Calculated properties

1. Ag₄ZnS₃ (space group P2₁): r²SCAN+rVV10 net magnetic moment μ 0.0 Bohr magnetons per atom
2. Al₄As₂Se₃ (space group Pc): r²SCAN+rVV10 net magnetic moment μ 0.0 Bohr magnetons per atom
3. Co₂RuSb₄ (space group P2₁/c): r²SCAN+rVV10 net magnetic moment μ 0.0 Bohr magnetons per atom
4. Au4MoTe4 (space group P-1): r²SCAN+rVV10 net magnetic moment μ 0.0 Bohr magnetons per atom
5. La₂Th₂Pu (space group R3̄m): r2SCAN meta-GGA net magnetic moment μ 1.3 Bohr magnetons per atom
6. Zr₆AlGe (space group P2₁/m): r2SCAN meta-GGA net magnetic moment μ 0.0 Bohr magnetons per atom
7. Ba₂CaMnSe₄ (space group P2/m): r2SCAN meta-GGA net magnetic moment μ 0.0 Bohr magnetons per atom
8. NbAsO3 (space group P-1): r²SCAN+rVV10 net magnetic moment μ 0.0 Bohr magnetons per atom
9. AgNbSiS4 (space group P4122): r²SCAN+rVV10 (remark: the magnetic order is undecided) net magnetic moment μ 0.0 Bohr magnetons per atom
10. CaSiAs₂S₆ (space group R3̄): r2SCAN meta-GGA net magnetic moment μ 0.0 Bohr magnetons per atom
11. BiMoSbSe₅ (space group P3): r²SCAN+rVV10 net magnetic moment μ 0.0 Bohr magnetons per atom
12. PbFe4O7 (space group C2/c): HSE06 hybrid DFT net magnetic moment μ 0.0 Bohr magnetons per atom
13. CuSnOF₇ (space group P4mm): r²SCAN+rVV10 net magnetic moment μ 0.3 Bohr magnetons per atom
14. BiGeS4 (space group C2/c): r²SCAN+rVV10 net magnetic moment μ 0.0 Bohr magnetons per atom
15. Tl₈PbSnTe₆ (space group I4/m): r²SCAN+rVV10 net magnetic moment μ 0.0 Bohr magnetons per atom
16. ZnNi₃FeRuO₈ (space group R3m): r²SCAN+U net magnetic moment μ 0.0 Bohr magnetons per atom